Calculated properties

[DFT-HSE06] N substituting for O near the a-HfO₂/a-InGaZn₄O₇ interface, within non-crystalline InGaZn₄O₇, 6.7 Å from interface no. 1 (remark: one site in one model; a metastable level; the glass itself may hold the carrier; this method missed its lab check): defect level (0/-1) above EV of a-InGaZn₄O₇ = 1.55 eV
[LAK on r2SCAN geometries] amorphous In-Ga-Zn-O (In:Ga:Zn = 5:1:6), In atom (bonded to 5 O at 2.03 to 2.32 Å), pristine, quenched model 2 (remark: such values missed their lab check, which had only other elements; a learned potential made the glass): ¹¹⁵In C_Q = -247 MHz
[transition-state theory on rev-vdW-DF2//r2SCAN+rVV10] Cu₂O(100) with 5.6 bridging OH/nm² (model of native copper oxide), reaction O-H* + Ru(tmm)(CO)3 → O-Ru(CO)3(tmm·H)* (Ru(tmm)(CO)3 = tricarbonyl(trimethylenemethane)ruthenium) at a full inhibitor layer of 3-hexyne (bound by hexyne + H* → C6H11*; 2.8 per nm²), less one molecule per cell,, 1.43 nm² slab cell, gas phase at 10 Pa (remark: not checked against measurements; with estimated vibrations): Arrhenius activation energy of the reaction from the adsorbed state at 250 °C = 1.61 eV, log10 of the surface reaction rate constant relative to the adsorbed state, k in s⁻¹, T = 250 °C = -2.6, log10 kr (reverse reaction, kr in s⁻¹) at 250 °C = 6.5, log10 of the one-way (forward) rate per site in s⁻¹ at 250 °C, with no reverse reaction = -10.7
[r2SCAN+rVV10] short-circuited Rh/BaTiO₃/Rh heterostructure (tetragonal P4mm film, all layers (001)-oriented), 16 cation planes thick, ending in TiO2 below and BaO above, fcc Rh strained to fit the film, abrupt single-domain model, polarized toward the top interface, planes counted from the interface that the polarization points away from (remark: not checked against measurements): plane-resolved DOS at E = EF in cation plane no. 13 = 0.00058 per eV per cation, plane-resolved DOS at E = EF in cation plane no. 14 = 0.00013 per eV per cation, plane-resolved DOS at E = EF in cation plane no. 15 = 0.011 per eV per cation, plane-resolved DOS at E = EF in cation plane no. 16 = 0.017 per eV per cation